Crystal, Space group, System, Theory, Result, measured
rhombohedral CaYSe2, "R-3m, #166", +3% biaxial strain in the (0001) plane, DFT (r2SCAN), lattice constant a 4.224 Å; lattice constant c 19.89 Å; density 4.649 g/cm³; mean distance to the nearest neighbour 2.940 Å; shortest distance from Se to its first shell of neighbours 2.930 Å; longest distance from Se to its first shell of neighbours 2.968 Å, -
cubic PbO, "Fm-3m, #225", on the lattice of BaO, DFT (r2SCAN), Poisson's ratio (Hill average) 0.260; longitudinal speed of sound in a polycrystal 2.798 km/s; transverse speed of sound in a polycrystal 1.594 km/s; elastic Debye temperature 190.3 K, -
rhombohedral Ir3In4, "R-3m, #166", -, DFT (r2SCAN), calculated band gap 0.0 eV, -
C10H12P2O4, P-1, at 1 GPa, DFT (LDA), electron effective mass 1.50 electron masses, -
hexagonal Ru2B3, "P6_3/mmc, #194", +2% biaxial strain in the (11-20) plane, WC, density of states within about 0.2 eV of the Fermi level 0.224 states/eV per atom, -
CdI2, -, nanosheet, MS2, electron affinity 3.8 eV, -
orthorhombic LaFeO3, "Imma, #74", -, DFT (r2SCAN), density 6.668 g/cm³; mean distance to the nearest neighbour 2.075 Å; lattice constant a 5.525 Å; lattice constant b 7.833 Å; lattice constant c 5.587 Å; mean distance from the Fe site to its 6 nearest neighbours 2.001 Å, "LaFeO3 (perovskite, Pnma): density = 6.631 g/cm³ (from unit-cell volume)"
monoclinic Cr4Mo3, "C2/m, #12", on the lattice of Ti4Mo3, DFT-PBEsol, density of states within about 0.2 eV of the Fermi level 0.912 states/eV per atom, -